BHCl2_ads on molybdenum (111) / detailed balance with unit sticking on optB88-vdW//rev-vdW-DF2 (remark: the same calculation in rev-vdW-DF2 missed its lab check on binding energies) / desorption rate constant at 200 °C, log10(k/s⁻¹): -9.4 / desorption rate constant at 300 °C, log10(k/s⁻¹): -4.9 / desorption rate constant at 400 °C, log10(k/s⁻¹): -1.7
Ru(dmpd)2 adsorbed on Ru(10-15), dmpd: 2,4-dimethylpentadienyl / detailed balance with unit sticking on rev-vdW-DF2 (remark: this method missed its lab check on binding energies; some starts fell apart, so it may be short-lived) / desorption rate constant at 200 °C, log10(k/s⁻¹): -33.5 / desorption rate constant at 300 °C, log10(k/s⁻¹): -24.5 / desorption rate constant at 400 °C, log10(k/s⁻¹): -18.2
NHNH_ads on copper (111) / detailed balance with unit sticking on r2SCAN+rVV10//rev-vdW-DF2 (remark: the same calculation in rev-vdW-DF2 missed its lab check on binding energies) / desorption rate constant at 200 °C, log10(k/s⁻¹): 3.1 / desorption rate constant at 300 °C, log10(k/s⁻¹): 5.4 / desorption rate constant at 400 °C, log10(k/s⁻¹): 7.0
cod adsorbed on Ir(111), cod: 1,5-cyclooctadiene / detailed balance with unit sticking on optB88-vdW//rev-vdW-DF2 (remark: the same calculation in rev-vdW-DF2 missed its lab check on binding energies) / desorption rate constant at 200 °C, log10(k/s⁻¹): -1.6 / desorption rate constant at 300 °C, log10(k/s⁻¹): 2.0 / desorption rate constant at 400 °C, log10(k/s⁻¹): 4.5